Simulation summary

Compound, Symmetry, System, Theory, Result
TiCoNiZn (110) surface, F-43m, 6.1-Å-thick slab, r2SCAN+rVV10, density of states within about 0.2 eV of the Fermi level 0.812 states/eV per atom
MnAgIn2Se3S, Cm, -, GGA-PBEsol, volume 26.1 Å³ per atom
Mo3Cr4 (110) surface, I4/mmm, 8.4-Å-thick slab, LDA, work function 4.57 eV
MgSc2Sn, P4/mmm, -, r²SCAN, density of states within about 0.4 eV of the Fermi level 0.907 states/eV per atom